PBEsol+D3(BJ) predicts that Ag$_{4}$BC in P4/mmm, tetragonal (remark: doubtful: it includes the strain energy of another functional's geometry) has a mixing enthalpy with respect to Fm$\bar{3}$m Ag$_{2}$B and Fm$\bar{3}$m Ag$_{2}$C of -3.994 meV per atom.

HSE06 predicts that Ag8BC3 in Pm-3m (remark: doubtful: it includes the strain energy of another functional's geometry) has a mixing enthalpy with respect to Fm$\bar{3}$m Ag$_{2}$B and Fm$\bar{3}$m Ag$_{2}$C of -3.735 meV per atom.